Calculated properties

With HSE06 on r²SCAN geometries, we obtain for a Zn atom (bonded to 4 O; 3.81 Å from the defect) at an O vacancy (charge 0; the missing O was bonded to 2 In and 2 Zn; nearest metals In at 1.4 Å, Zn at 1.8 Å, In at 2.4 Å, Zn at 2.8 Å and In at 3.8 Å) in a-InGaZnO4 (remark: such values missed their lab check; a learned potential made the glass) a nuclear quadrupole coupling constant C_Q of ⁶⁷Zn of 36.1 MHz.
Calculations on a Zn atom (bonded to 5 O; 3.27 Å from the defect) at an O vacancy (charge 0; the missing O was bonded to 2 In and 2 Zn; nearest metals In at 1.7 Å, Zn at 2.3 Å, In at 2.5 Å, Zn at 2.6 Å and Zn at 3.1 Å) in amorphous ternary oxide containing indium and zinc in a mole ratio of 1 to 3 with LAK on r²SCAN geometries (remark: such values missed their lab check; a learned potential made the glass; it may ionize in a larger cell; includes a lasting rearrangement of the glass) yield a nuclear quadrupole coupling constant C_Q of ⁶⁷Zn of 24.3 MHz.
Calculations on a Zn atom (bonded to 5 O; 2.86 Å from the defect) at an O vacancy holding two H (charge 0; as two H on metals; the missing O was bonded to 2 In and 2 Zn; nearest metals Zn at 1.8 Å, In at 2.2 Å, In at 2.4 Å, Zn at 3.0 Å and Ga at 3.4 Å) in amorphous In-Ga-Zn-O (In:Ga:Zn = 1:1:2) with LAK on r²SCAN geometries (remark: such values missed their lab check; a learned potential made the glass) yield a nuclear quadrupole coupling constant C_Q of ⁶⁷Zn of 19.8 MHz.
Calculations on a Zn atom (bonded to 5 O; 3.90 Å from the defect) at an O vacancy holding one H (charge -1; as H on metal; the missing O was bonded to 1 In, 1 Ga and 1 Zn; nearest metals Ga at 1.6 Å, In at 2.2 Å, Zn at 2.9 Å, In at 3.3 Å and In at 3.5 Å) in amorphous In-Ga-Zn-O (In:Ga:Zn = 5:1:6) with r²SCAN (remark: such values missed their lab check; a learned potential made the glass; it may ionize in a larger cell; metals trap two of the electrons, and in HSE06 such forms are almost never as stable as charge +1) yield a nuclear quadrupole coupling constant C_Q of ⁶⁷Zn of -12.9 MHz and a quadrupolar asymmetry parameter ηQ of 0.38.